Computed values

crystal	symmetry	functional	remark	energy of mixing from Nb3Se12I and Ta3Se12I in the P4/mnc structure [meV/atom]
NbTa₂Se₁₂I	P-42₁c, #114	LDA	doubtful: it includes the strain energy of another functional's geometry	-4.382